HISS predicts that Ta2VMo2 [R-3m] has a c33 of 281.8 GPa, a c44 of 99.54 GPa, a VRH Poisson's ratio of 0.367, a polycrystalline P-wave velocity of 5.112 km/s, an aggregate shear-wave velocity VS of 2.346 km/s and a θD^el of 313.5 K. r2SCAN predicts that Cd3SeTe2 [C2/c] has a formation energy per atom of -0.48 eV atom⁻¹. HSE03 gives Rh [P63/mmc] (-1% biaxial strain in the (0001) plane) a DOS within ~0.2 eV of EF of 1.169 states/eV per atom and a Fermi velocity averaged over the Fermi surface of 4.538 10⁵ m/s. r2SCAN gives CaLaS2 [P4/mmm] a DOS within ~0.2 eV of EF of 0.307 states/eV per atom, a Fermi velocity averaged over the Fermi surface of 7.499 10⁵ m/s, a polarization-averaged intraband plasma energy of 4.436 eV, an in-plane Drude plasma frequency of 4.552 eV, an ωp ∥ c of 4.195 eV and a direction-averaged resistivity scaling figure of merit (ρ0λ) of 19.42 10⁻¹⁶ Ω m².